Task: estimate the DFT-r2SCAN result for Au2CdSiTe4 [I-42m].
Answer: formation enthalpy -0.15 eV atom⁻¹

Task: estimate the DFT-PBEsol result for Hf2FeZn [P4/mmm, no. 123].
Answer: density 12.29 g cm⁻³, mean nearest-neighbour distance 2.728 Å, lattice constant a 3.154 Å, c-axis length 6.491 Å and mean Zn-site bond distance (CN = 12) 2.933 Å

Task: estimate the r²SCAN-L result for delta-Al3Ni2 [P-3m1] (+1.5% shear strain between [1-100] and [11-20]).
Answer: computed band gap 0.00 eV

Task: estimate the DFT-r2SCAN result for Zr5Al2C3 [R-3m].
Answer: volume per atom 16.6 Å^3/atom

Q: What does PET-OMat-S (machine-learned potential) give for Ti3FeO6 [Cmc21]?
A: The bulk modulus B is 164 GPa.

Q: What does DFT-r2SCAN give for TaMnIr6 [P4/mmm]?
A: The computed band gap is 0.00 eV.

Task: estimate the DFT (LDA) result for CuCoC4N4Se4 [I-4, no. 82].
Answer: total magnetic moment per atom 0.29 Bohr magnetons per atom

Task: estimate the DFT-PBEsol result for Sr2NiCuAs2 [P-6m2, no. 187].
Answer: volume per atom 21.3 Å^3/atom

Q: What does CHGNet 0.3.0 (machine-learned potential) give for KYS2 [R-3m, no. 166] (cell parameters taken from KLaS2)?
A: The bulk modulus B is 18 GPa.

Q: What does DFT-HSE06 give for CuInSn6 [R-3] (-2.4% uniaxial strain along [1-100])?
A: The σ (uniaxial, tension positive) is 0.979 GPa.

Q: What does MACE-MPA-0 (machine-learned potential) give for MoCo5 [Cmmm, no. 65] ((100) biaxial strain, ε∥ = +3%, ε⊥ = 0)?
A: The strain-induced change in total energy is 26.00 meV/atom and the direction-averaged in-plane stress σip (positive for tension) is 11.16 GPa.

Task: estimate the HSEsol result for CsZnCoH6 [P312, no. 149].
Answer: volume per atom 11.9 Å^3/atom